Computed values

At the r2SCAN+rVV10 level, monoclinic Ti2VSiP5 [P2_1/m] shows a net magnetic moment μ of 0.00 μ_B/atom.

At the AFQMC on cohesion (against r2SCAN) level, cubic perovskite calcium titanium trioxide shows a ΔE_coh (AFQMC − DFT) of -0.14 eV/atom.